Computed values

| Crystal | Case | Theory | Remark | Result |
|---|---|---|---|---|
| gallium monoarsenide | gallium-site nickel, neutral charge state, spin moment 3 μB, defect density 1×10²⁰ cm⁻³ | HSE06 (partly with r²SCAN force constants) + T-matrix and Boltzmann transport | the same calculation in r2SCAN missed its lab check; leaves out scattering by the defect's spin or reorientation; from a small supercell, whose images affect the defect strongly | lattice thermal conductivity at room temperature with defect scattering from the mass difference only 45.6 W/(m K); LTC at room temperature with the defect modelled solely by changes in interatomic force constants 28.9 W/(m K) |
| reaction Ni(dmap)2* → Ni(CH3N(CH3)CH2C(CH3)O)(dmap)* + H* on Al/Ni-terminated NiAl(110) precovered with 7.3 CH3 per nm² | 1.64 nm² cell, dmap: 1-dimethylamino-2-propoxide | r²SCAN+rVV10//rev-vdW-DF2 | the same calculation in rev-vdW-DF2 missed its lab check on clean surfaces' barriers; it binds differently on the clean surface | change in transition-state energy from the clean surface, with both energies relative to the gas 1.61 eV |